Compound	Symmetry	Case	Method	Result
4H-SiC	-	Ga<sub>i</sub> migration, 1+ charge state	HSE06 hybrid DFT	(0 0 1) in-plane migration barrier 1.79 eV
FePt2Zn	P4/mmm	(100) surface, ending in half a plane of Pt over FeZn	r2SCAN meta-GGA	mean of the two principal surface stresses (tension positive) 1.7 N/m